First-principles data

crystal, symmetry, method, result
RhF3, Cmc21, r2SCAN, electron effective mass me* along the a direction 1.1 mₑ; c-axis electron effective mass 3.4 mₑ; electron mass parallel to the b-axis 3.5 mₑ
Cd3Ag2Cl8, C2/m, r²SCAN+rVV10, electron mass parallel to the b-axis 0.32 mₑ; effective electron mass at 3° to the c direction 0.33 mₑ; effective mass of electrons at an angle of 3° to the normal of the (100) plane 0.41 mₑ
Na3LiU2Te6, C2/m, r²SCAN+rVV10, electron effective mass me* along the a direction 1.4 mₑ; electron mass parallel to the b-axis 9.4 mₑ; effective electron mass along c* 36 mₑ
Sn3MnKO8, Cm, r²SCAN+U, electron mass parallel to the b-axis 0.71 mₑ; electron effective mass at 21° from the normal to the ab plane 1.0 mₑ; electron effective mass at 21° from the a axis 1.4 mₑ